Computed values

Q: What does DFT (PBEsol) give for As substituting for Te (site 3 of 7) in Cd5Hg2Te7 (Cm) (1 in 21)?
A: The ΔE$_{sub}$ is 1.2 eV.

Task: estimate the DFT (PBEsol) result for barium magnesium disilicate (P$\bar{4}$2$_1$m).
Answer: volume 15 Å³ per atom

Task: estimate the DFT (PBEsol) result for Cl$_3$I$_3$K$_2$Mn (Fmm2).
Answer: volume 31 Å³ per atom

Task: estimate the optB88-vdW result for the V$_{Pd}$ (q = 0) defect in BaP$_2$Pd$_4$Sn (P4/mmm) (simulation box of 32 atoms).
Answer: electronic DOS in a window of about ±0.4 eV centered on the Fermi energy 0.555 states/eV per atom

Q: What does MACE-MPA-0 (machine-learned potential) give for Ge$_6$V$_2$W (C222)?
A: The Debye temperature from elastic constants is 470.7 K.

Q: What does HISS give for a neutral Te vacancy (site 2 of 4) in a sheet of ReTe2 (36-atom cell)?
A: The computed largest energy gap near the Fermi level is 1.010 eV and the computed gap between the highest occupied and lowest unoccupied levels is 1.010 eV.

Task: estimate the SevenNet-l3i5 (machine-learned potential) result for the Pt$_{Rh}$ defect (12-fold site) in PRh$_3$Y (I4mm) (substitution level 1/15).
Answer: ΔE$_{sub}$ -0.2 eV

Q: What does PET-OMat-S+D3(BJ) (machine-learned potential) give for the Sb$_{Cd}$ defect in CdMg$_2$O$_5$Zn$_2$ (I$\bar{4}$m2) (substitution level 1/5)?
A: The ΔE$_{sub}$ is 0.9 eV.